PBEsol + Boltzmann transport with a constant mean free path run on Ni5Ge3 (C2/c), r2SCAN-optimized geometry, lattice parameters a > b > c (remark: not checked against measurements) finished: transverse ordinary magnetoresistance Δρ/ρ0 (three-axis mean, B × mean free path = 100 T·nm) = 4.2 %, transverse ordinary magnetoresistance Δρ/ρ0 (three-axis mean, B × mean free path = 1000 T·nm) = 89 %, longitudinal orbital magnetoresistance Δρ/ρ at Bℓ = 100 T nm, averaged over three axes = 2.2 %, longitudinal orbital magnetoresistance Δρ/ρ at Bℓ = 1000 T nm, averaged over three axes = 36 %
rev-vdW-DF2 on r²SCAN+rVV10 geometries run on single Zn atom on free-standing monolayer 1H-MoSe2 with a single Mo vacancy (remark: not checked against measurements; leaving the opening costs more) finished: permeation barrier across the sheet, referenced to the landing site = 0.00 eV